Formula  Space group  Case  Theory  Remark  Density of states N(E) averaged over approximately E_F ± 0.2 eV [states/eV per atom]
AgAl(0 0 1)  Pmmn, No. 59  18.9 Å film  GGA-PBEsol  doubtful  0.364
Zr2Ni4GaSb  P-3m1  (10-10) surface, 10.7 Å film  GGA-PBEsol  -  0.727
HfZr2NbN4(1 1 0)  P4/mmm, No. 123  11.2 Å film  GGA-PBEsol  -  0.318
La6AlSb2  P-62m  -  optB88-vdW  -  1.342